formula & symmetry & case & method & remark & ΔE$_{f}$ [eV] \\
\hline
O'3-NaNiO$_{2}$ & C2/m & neutral hydrogen interstitial defect (H$_{\mathrm{i}}$), vs. pure elements, 36 atoms/cell & r2SCAN & doubtful: it includes the strain energy of another functional's geometry & 0.55 \\
ZrTi$_{2}$N$_{3}$ (zirconium titanium nitride) & P$\bar{3}$m1 & neutral nitrogen vacancy (VN) (next to 3 Ti and 3 Zr), vs. pure elements, 24 atoms/cell & r2SCAN & - & 3.38 \\
Ti4InAlN2 & P-6m2 & neutral Ti vacancy (site 1 of 2), 32-atom cell, from the pure elements & PBE & - & 3.36 \\
La$_{2}$Al$_{2}$I (lanthanum aluminum iodide) & P6$_{3}$/mmc & neutral interstitial iodine (I$_{\mathrm{i}}$), vs. pure elements, 40 atoms/cell & PBE & doubtful: it includes the strain energy of another functional's geometry & 0.58 \\
ordered Sn$_{0.0625}$Si$_{0.4375}$Ge$_{0.5}$ & I$\bar{4}$m2 & neutral germanium antisite on the silicon site (GeSi) (site 1 of 2), vs. pure elements, 32 atoms/cell & r2SCAN & - & -0.02 \\
cubic In$_{2}$Ge$_{2}$O$_{7}$ & - & neutral oxygen vacancy (VO) (4-fold site), vs. pure elements, 44 atoms/cell & r²SCAN+rVV10 & doubtful: it includes the strain energy of another functional's geometry & 4.60 \\
intermetallic Ti$_{2}$MnCo & Fm$\bar{3}$m & neutral titanium vacancy (VTi), vs. pure elements, 32 atoms/cell & PBEsol & - & 4.06 \\
M'-YTaO$_{4}$ & - & neutral oxygen vacancy (VO) (4-fold site), vs. pure elements, 24 atoms/cell & r2SCAN & - & 6.38 \\
RuB2 & Pmmn & neutral B interstitial, 24-atom cell, B-rich & LAK & doubtful: it includes the strain energy of another functional's geometry & 3.27 \\
ordered InTe$_{0.25}$Se$_{0.5}$S$_{0.25}$ & P3m1 & neutral indium vacancy (VIn) (site 1 of 4), vs. pure elements, 32 atoms/cell & PBE+D3(BJ) & - & 2.74 \\
tetrataenite (NiFe) & - & neutral nickel antisite on the iron site (NiFe), 32-atom simulation cell, Fe-rich chemical potentials & PBEsol & - & 0.10 \\
Al$_{5}$B$_{2}$P$_{7}$ & Cm & neutral phosphorus vacancy (VP) (next to 2 B), vs. pure elements, 28 atoms/cell & PBEsol & doubtful: it relaxed to a cell whose proportions differ from the given one's by over 8% & 3.90 \\
Ga$_{2}$Al$_{5}$As$_{5}$Sb$_{2}$ & R3m & neutral antimony antisite on the aluminum site (SbAl) (site 3 of 5), vs. pure elements, 42 atoms/cell & PBEsol & - & 2.32 \\
Mg$_{2}$ZnO$_{3}$ (magnesium zinc oxide) & P2/m & neutral zinc antisite on the magnesium site (ZnMg) (site 3 of 3), vs. pure elements, 48 atoms/cell & PBEsol & - & 2.86 \\
BaCdSnH2 & P3m1 & neutral Sn-on-Cd antisite, 40-atom cell, from the pure elements & r2SCAN & - & 0.95 \\
InAl$_{3}$N$_{3}$As & P3m1 & neutral arsenic vacancy (VAs), biaxial ε$_{∥}$ = +3%, (0001) plane in the ordered lattice's basis, cell size 32 atoms, μ$_{i}$ at pure-element values & PBEsol & - & 1.00 \\
NbWB$_{4}$ (niobium tungsten boride) & P$\bar{6}$m2 & neutral boron vacancy (VB) (site 5 of 6), vs. pure elements, 48 atoms/cell & PBE & - & -0.25 \\
ordered WS$_{1.5}$Se$_{0.5}$ & P3m1 & neutral sulfur antisite on the selenium site (SSe), vs. pure elements, 24 atoms/cell & rev-vdW-DF2 & - & -0.70 \\
SC16 GaAs & Pa-3 & neutral Ga vacancy, 32-atom cell, Ga-rich & PBE+D4 & doubtful: it includes the strain energy of another functional's geometry & 2.17 \\
ordered Ge$_{0.125}$Si$_{0.875}$ & Pm & neutral germanium vacancy (VGe), 32-atom simulation cell, Ge-rich chemical potentials & SevenNet-0 (machine-learned potential) & - & 2.30 \\
ordered LuTa$_{0.5}$Nb$_{0.5}$O$_{4}$ & P2 & neutral tantalum antisite on the lutetium site (TaLu) (site 1 of 2), vs. pure elements, 24 atoms/cell & MACE-MPA-0+D3(BJ) (machine-learned potential) & - & 4.62 \\
intermetallic TiWAl$_{6}$ & P4/mmm & neutral tungsten antisite on the titanium site (WTi), vs. pure elements, 32 atoms/cell & MACE-MPA-0 (machine-learned potential) & - & 0.90 \\
Ge$_{3}$N$_{4}$ & P31c & neutral germanium vacancy (VGe) (site 1 of 2), 28-atom simulation cell, N-rich chemical potentials & LDA & doubtful: it includes the strain energy of another functional's geometry & 9.40 \\
ScGe$_{2}$SbTe$_{5}$ & P3m1 & neutral hydrogen interstitial defect (H$_{\mathrm{i}}$), vs. pure elements, 36 atoms/cell & rev-vdW-DF2 & - & 1.17 \\
BiScAl$_{2}$O$_{6}$ (bismuth scandium aluminum oxide) & R3 & neutral lithium interstitial defect (Li$_{\mathrm{i}}$), vs. pure elements, 40 atoms/cell & MACE-MPA-0 (machine-learned potential) & - & 1.17 \\
Ti$_{2}$AlN (titanium aluminum nitride) & P6$_{3}$/mmc & neutral hydrogen interstitial defect (H$_{\mathrm{i}}$), vs. pure elements, 32 atoms/cell & PBE & - & 0.11 \\
TaTi$_{3}$Si$_{4}$ (tantalum titanium silicide) & Pmmm & neutral nitrogen interstitial defect (N$_{\mathrm{i}}$), vs. pure elements, 32 atoms/cell & r2SCAN & - & 0.46 \\
CoNiSi$_{4}$ (cobalt nickel silicide) & Pmmn & neutral silicon antisite on the nickel site (SiNi), vs. pure elements, 24 atoms/cell & LDA & doubtful: it includes the strain energy of another functional's geometry & 3.07 \\
Hf2Zr3N5 & C2/m & neutral Zr vacancy (site 1 of 2), 30-atom cell, from the pure elements & r²SCAN+SOC & doubtful: it includes the strain energy of another functional's geometry & 2.02 \\
ordered InAs$_{0.5}$Sb$_{0.5}$ & P3m1 & neutral interstitial indium (In$_{\mathrm{i}}$), vs. pure elements, 36 atoms/cell & LAK & doubtful: it includes the strain energy of another functional's geometry & 2.19 \\
intermetallic Ag$_{6}$InSn & Pmm2 & neutral tin vacancy (VSn), vs. pure elements, 32 atoms/cell & revPBE & doubtful: it includes the strain energy of another functional's geometry & -0.74 \\
ordered In$_{0.5}$Ga$_{0.25}$Al$_{0.25}$P & R3m & neutral phosphorus antisite on the gallium site (PGa), vs. pure elements, 32 atoms/cell & PET-OMat-S (machine-learned potential) & - & 2.17 \\